Computed values

GaP (gallium phosphide) (P6$_3$mc), in the InP lattice by PET-OMAD-S (machine-learned potential) => bulk modulus B$_0$ 23 GPa; vs expt.: unstrained GaP (zincblende, F-43m): bulk modulus = 88.7 GPa
ZnCdMgO$_3$ (P3m1), uniaxially strained by +1.5% along [1-100] by DFT (PBE) => lowest ω$_{opt}$(Γ) (< 0 if imaginary) 89.52 cm^-1